Calculated properties

We ran HSE06 hybrid DFT on ordered Ba$_{0.75}$Ca$_{0.25}$MgPH (I4mm, #107) and found that its energy of mixing from BaMgPH and CaMgPH in the P4/nmm structure is 7.787 meV/atom.